DFT results

[hybrid DFT (HSE06)] HgGa4As4S (R3m), (11-20) surface plane, 8.0-Å-thick slab: mean nearest-neighbor separation = 2.410 angstrom, film thickness (nucleus to nucleus) = 6.589 angstrom, shortest interatomic distance = 2.228 angstrom